Calculated properties

At the r²SCAN level, Er on Sr's site in cubic SrTiO3 (space group Pm-3m) shows a nearest-neighbour Er–O distance, charge state +1 of 2.33 Å and a displacement of Er from the lattice site in charge state +1 of 0.43 Å.